DFT results

Ba₂IrNbO₆ (space group P6₃/mmc, hexagonal) by HSE06 hybrid DFT => calculated minimum direct band gap 2.64 eV, calculated band gap with SOC 2.19 eV, ρ 7.95 g/cc, energy relative to the most stable decomposition products -3 meV per atom
Hf3ZrTi5 (space group P-62m) by r2SCAN meta-GGA => net magnetic moment μ 0.02 Bohr magnetons per atom
Sr₃Lu₂Si₃O₁₂ (space group Ia-3d, cubic) by HSE06 hybrid DFT => calculated minimum direct band gap 5.20 eV, ρ 5.67 g/cc, energy relative to the most stable decomposition products 13 meV per atom
TiCuSn (space group P63mc) by r2SCAN meta-GGA => formation energy per atom -0.24 eV/atom
ordered MgSe₀.₇₅S₀.₂₅ (space group Pm-3m, cubic) by r2SCAN meta-GGA => optical dielectric constant calculated with r2SCAN 5.53
MoTe₆O₆F₃₀ (space group P-1, triclinic), neutral Te vacancy defect (VTe), Te-rich by r2SCAN+rVV10 => energy of formation 11.96 eV
ordered CdSe₀.₇₅S₀.₂₅ (space group Pmn2₁, orthorhombic) by r2SCAN meta-GGA => formation energy per atom -0.77 eV/atom
rubidium hexafluoroarsenate(V) (space group R-3m, rhombohedral) by r2SCAN meta-GGA => shear elastic modulus 8 GPa, tensile modulus 20 GPa
ZnSc3Ga5TiO15 (space group C2/m) by r2SCAN, of the electrons alone, at long wavelengths => birefringence Δn 0.109, refractive index (RI) 2.009
SrMg2Se3 (space group P-3m1) by r2SCAN+rVV10 => V/N 23.4 Å^3/atom
Lu₄Pd₃(105) slab (space group I4/mmm, tetragonal) by r2SCAN meta-GGA => surface energy 1.31 J/m2
SiBCP (space group Pmn2₁, orthorhombic) by r2SCAN+rVV10 => V/N 10.9 Å^3/atom
La₂ZnSiN₄ (space group I-4, tetragonal) by HSE06 hybrid DFT => formation energy per atom -0.97 eV/atom
HgHf₂Zr₂N₃ (space group P6₃/mmc, hexagonal) by r2SCAN meta-GGA => incompressibility 193 GPa
Ta₃MoNi₂ (space group Fmm2, orthorhombic) by r2SCAN meta-GGA => formation energy per atom -0.18 eV/atom
HfHg₂B (space group P-3m1, trigonal) by r2SCAN meta-GGA => net magnetic moment μ 0.00 Bohr magnetons per atom
LaPt₃Be₂ (space group P6/mmm, hexagonal) by r2SCAN meta-GGA => ρ 13.14 g/cc, energy relative to the most stable decomposition products -39 meV per atom, crystal binding energy relative to isolated atoms 5.78 eV/atom, density of states at the Fermi level 0.30 per eV per atom
Ca2Mg(CN2)3 (space group R-3c) by HSE06 hybrid DFT => calculated minimum direct band gap 4.96 eV
Fe₂NiAl₃ (space group P2/m, monoclinic) by r2SCAN meta-GGA => shear elastic modulus 79 GPa, tensile modulus 198 GPa
Cd₃₁CmAsTe₂₃S₈ (space group Cm, monoclinic) by r2SCAN+rVV10 => V/N 31.9 Å^3/atom
ordered Mg₀.₇₅Cd₀.₂₅Se(010) slab (space group Pmn2₁, orthorhombic), against: water by HSE06, as a correction to r2SCAN+rVV10 (remark: about 0.4 eV less on a face of like energy) => IP_HSE06 6.86 eV, electron affinity (EA) from the HSE06 hybrid functional 3.60 eV
Li3WCu3P4 (space group P-43m) by r2SCAN+rVV10 => formation energy per atom -0.49 eV/atom
Hf₄Ge₂N₃(01-15) slab (space group P-3m1, trigonal) by r2SCAN meta-GGA => surface energy 1.28 J/m2
ordered Mg₀.₂₅Cd₀.₅Zn₀.₂₅Te (space group I-4, tetragonal) by r2SCAN+rVV10 => ρ 5.26 g/cc, energy relative to the most stable decomposition products 8 meV per atom, crystal binding energy relative to isolated atoms 2.66 eV/atom